{"formula": "m-zirconium(IV) oxide", "case": "palladium-on-zirconium substitution, charge -1, spin 1/2, about C1 symmetry, nucleus: Zr with 7 O at 2.00 to 2.32 Å, 3.94 Å from the atom with the most spin", "xc": "DFT-HSE06", "remark": "hardly checked against measurements for such a metal; the isotropic part is numerically unsure by about 3 MHz; the isotropic part lacks core polarization", "isotropic ⁹¹Zr hyperfine coupling a [MHz]": -5.90}